Calculated properties

When the (001) surface plane of Ti2ZrN3 (space group Immm) (13.8 Å film) is calculated with LDA, the average DOS within approximately ±0.2 eV of the Fermi level is 0.384 states/eV per atom.

We ran PBE on the (001) surface plane of FeB-type NiY (space group Pnma) (8.1 Å film) (remark: doubtful: the k-mesh, or the interpolation on it, may be too coarse) and found that its average DOS within approximately ±0.2 eV of the Fermi level is 0.733 states/eV per atom.

We ran LDA on the (001) surface plane of CoRuSi2 (space group P21) (13.7 Å film) and found that its average DOS within approximately ±0.2 eV of the Fermi level is 0.594 states/eV per atom, its spin polarisation in the vicinity of the Fermi level is -3.72 % and its largest local magnetic moment (spin contribution) is 0.316 μB.

We ran PBEsol on the (100) surface plane of Ti2Hf (space group C2/m) (7.3 Å film) and found that its average DOS within approximately ±0.2 eV of the Fermi level is 1.788 states/eV per atom.

We ran PBE on the (110) surface plane of NiFe2Ru (space group P4/mmm) (4.2 Å film) and found that its average DOS within approximately ±0.2 eV of the Fermi level is 1.364 states/eV per atom, its spin polarisation in the vicinity of the Fermi level is 9.40 % and its largest local magnetic moment (spin contribution) is 2.965 μB.

When a (101) film of TiH2 (about 8 Å thick, with Cl for the outermost H) is calculated with PBEsol, the average DOS within approximately ±0.2 eV of the Fermi level is 0.409 states/eV per atom.

When the (110) surface plane of body-centered tetragonal indium (14.6 Å film) is calculated with PBE, the average DOS within approximately ±0.2 eV of the Fermi level is 0.441 states/eV per atom.

When SnZrSe4 (space group P2/m) is calculated with LDA, the average DOS within approximately ±0.2 eV of the Fermi level is 0.274 states/eV per atom.

When the (100) surface plane of ThGeTe (space group I4/mmm) (4.2 Å film) is calculated with PBEsol (remark: doubtful), the average DOS within approximately ±0.2 eV of the Fermi level is 0.827 states/eV per atom.

We ran PBE on the (100) surface of ZrPtGe2 (space group Pmn21) (8.2 Å film) and found that its average DOS within approximately ±0.2 eV of the Fermi level is 0.530 states/eV per atom.

We ran optB86b-vdW on ZnCuAgPt (space group Pmm2) and found that its average DOS within approximately ±0.2 eV of the Fermi level is 0.295 states/eV per atom and its average electron speed at the Fermi level is 8.621 10⁵ m/s.

We ran PBEsol on face-centered cubic titanium and found that its average DOS within approximately ±0.2 eV of the Fermi level is 1.641 states/eV per atom and its average electron speed at the Fermi level is 3.581 10⁵ m/s.

We ran LDA on the (11-20) surface plane of Sn2CuAu (space group P-3m1) (8.5 Å film) and found that its average DOS within approximately ±0.2 eV of the Fermi level is 0.439 states/eV per atom.

We ran PBE on the (001) surface plane of MoWNb (space group Cmcm) (11.4 Å film) and found that its average DOS within approximately ±0.2 eV of the Fermi level is 0.775 states/eV per atom.

When the (0001) surface of C40 VSi2 (space group P6422) (6.4 Å film) is calculated with r2SCAN, the average DOS within approximately ±0.2 eV of the Fermi level is 0.348 states/eV per atom, the spin polarisation in the vicinity of the Fermi level is -11.81 % and the largest local magnetic moment (spin contribution) is 1.403 μB.

When the (110) surface plane of NiCoSi2 (space group Pmm2) (6.5 Å film) is calculated with PBEsol, the average DOS within approximately ±0.2 eV of the Fermi level is 0.606 states/eV per atom, the spin polarisation in the vicinity of the Fermi level is -1.41 % and the largest local magnetic moment (spin contribution) is 0.099 μB.